Computed values

compound & symmetry & functional & result \\
\hline
trigonal Tl6SeS2 & P31m & r²SCAN+rVV10 & avg. Bader vol. (Tl) 29.9 Å3; avg. Bader vol. (Se) 31.6 Å3; avg. Bader vol. (S) 27.2 Å3 \\
Zr4TaAl3 & I4/mcm & r2SCAN meta-GGA & Zr 4d contribution to N(E_F) in states per eV per Zr atom 0.75; Ta 5d contribution to N(E_F) in states per eV per Ta atom 0.72; Al 3p contribution to N(E_F) in states per eV per Al atom 0.23 \\
rhombohedral Fe3CrHf2 & R-3m & r2SCAN meta-GGA & Hf 5d contribution to N(E_F) in states per eV per Hf atom 0.62; Cr 3d contribution to N(E_F) in states per eV per Cr atom 1.13; Fe 3d contribution to N(E_F) in states per eV per Fe atom 0.55 \\
trigonal Cu2Mg2Sr3P4 & P-3m1 & r2SCAN meta-GGA & principal component of the electric field gradient at the magnesium site 0.54 ×10²¹ V/m²; quadrupole asymmetry parameter for magnesium 0.00; unsigned quadrupole coupling constant (QCC) of Mg 2.59 MHz; highest ν_NQR(Mg) 0.777 MHz; principal component of the electric field gradient at the copper site 11.1 ×10²¹ V/m²; quadrupole asymmetry parameter for copper 0.00 \\
tetragonal Ga2Ni2CaB & P4/mmm & r2SCAN meta-GGA & average Ca Bader charge 1.36 e; average Ni Bader charge -0.34 e; average Ga Bader charge -0.14 e; average B Bader charge -0.40 e \\
orthorhombic potassium copper phosphate & Pbca & r²SCAN shifted to the HSE06 gap & direct absorption onset at α = 1 μm⁻¹ 4.01 eV; computed offset of the absorption onset above the band gap 0.02 eV; direct absorption onset at α = 10 μm⁻¹ 4.08 eV; α_direct at λ = 589 nm 0.00 per μm; theoretical maximum power conversion efficiency of a 0.5 μm thick solar cell from direct absorption 0.0 % \\
monoclinic CoCl2·6H2O & C2/m & HSE06 hybrid DFT & computed lowest direct bandgap 4.97 eV \\
triclinic MnHgI3 & P-1 & r²SCAN+U+rVV10 & formation energy per atom -0.56 eV/atom \\
orthorhombic sodium tetrafluoroaluminate & Cmcm & r2SCAN meta-GGA & elastic constant C11 218 GPa; elastic constant C12 38.2 GPa; elastic constant C13 48.2 GPa; elastic constant C22 106 GPa; elastic constant C23 33.8 GPa; elastic constant C33 136 GPa \\
cubic RuBiBa2O6 & Fm-3m & r2SCAN meta-GGA & paramagnetic Curie–Weiss temperature -152 K \\
tetragonal Mn2USi2 & I4/mmm & r2SCAN meta-GGA & per-atom electron population of the occupied Si(3p) states 3.0; occupied Si 3p band centre relative to E_F -3.25 eV \\
trigonal SnHoCsCl6 & P312 & r²SCAN+rVV10 & valence-band separation E_v1 − E_v2 1.54 eV \\
tetragonal Zn2ULaSb2O2 & P4mm & r2SCAN meta-GGA & per-atom electron population of the occupied U(5f) states 3.1; DOS-weighted average of E − E_VBM over occupied U 5f states -0.47 eV; per-atom electron population of the occupied Zn(3d) states 10; DOS-weighted average of E − E_VBM over occupied Zn 3d states -8.30 eV; per-atom electron population of the occupied Sb(5s) states 1.7; DOS-weighted average of E − E_VBM over occupied Sb 5s states -10.09 eV \\
tetragonal ZnIr5Mn2B2 & P4/mbm & r2SCAN meta-GGA & N(E_F) including spin-orbit coupling 0.34 per eV per atom; spin-orbit-corrected cohesive energy E_coh 5.62 eV/atom \\
orthorhombic PdBaSb3 & Cmcm & r²SCAN+rVV10 & bulk resistivity times mean free path along the axis where the product is largest 97.8 ×10⁻¹⁶ Ω m² \\
tetragonal BeLi2GeSe4 & I-4 & r2SCAN meta-GGA & modulus of rigidity (G) 21.4 GPa; modulus of elasticity in tension 55.0 GPa; lateral contraction ratio ν 0.28; mass per unit volume 3.95 g cm⁻³; bulk modulus (K) 42.2 GPa; elastic anisotropy (universal index) 1.2 \\